Computed values

At the LDA level, a (001) slab of scandium chromium telluride (ScCr₂Te₄) [#12] (6.1 Å thick) shows a mean density of states in a window of roughly ±0.2 eV centred on E_F of 1.088 states/eV per atom, a degree of spin polarisation around E_F of -5.08 % and a highest spin magnetic moment among all atomic sites of 0.676 μ_B.
According to r2SCAN, SrMg2PtIn [I4mm] has a mean density of states in a window of roughly ±0.2 eV centred on E_F of 0.502 states/eV per atom.
At the HSE12s level, a (100) slab of Cs-K-Au compound CsK₂Au₂ [#36] (10.3 Å thick) shows a mean density of states in a window of roughly ±0.2 eV centred on E_F of 0.475 states/eV per atom.
According to HSE06, a (110) slab of Mg-Sc-Al compound MgSc₄Al₅ [#123] (8.9 Å thick) has a mean density of states in a window of roughly ±0.2 eV centred on E_F of 0.507 states/eV per atom.